Simulation summary

Au2O3 (space group Fdd2) by r2SCAN (remark: signs depend on the cell's orientation) -> Pockels coefficient (r33) -1.09 pm/V, Pockels coefficient (r23) 0.90 pm/V, Pockels coefficient (r42) 0.69 pm/V, Pockels coefficient (r51) 0.68 pm/V, Pockels coefficient (r13) 0.27 pm/V
CaMo2O7 (space group P21) by r2SCAN (remark: signs depend on the cell's orientation) -> Pockels coefficient (r32) -0.37 pm/V, Pockels coefficient (r52) -0.04 pm/V
Mg2SnGeN4 (space group Pmn21) by r2SCAN (remark: signs depend on the cell's orientation) -> Pockels coefficient (r33) -1.67 pm/V, Pockels coefficient (r23) 0.80 pm/V, Pockels coefficient (r13) 0.72 pm/V, Pockels coefficient (r51) 0.52 pm/V, Pockels coefficient (r42) 0.35 pm/V
Cu2ZnSiSe3S (space group Cm) by r2SCAN (remark: signs depend on the cell's orientation) -> Pockels coefficient (r42) -1.66 pm/V, Pockels coefficient (r23) -1.42 pm/V, Pockels coefficient (r51) 1.29 pm/V, Pockels coefficient (r13) 1.07 pm/V, Pockels coefficient (r33) -0.46 pm/V, Pockels coefficient (r11) -0.34 pm/V